With r²SCAN, we obtain for Zn$_3$CdSe$_3$Te (Pmm2) (uniaxially strained by -1.2% along [010]) a mean atomic volume of 25.5 A^3/atom.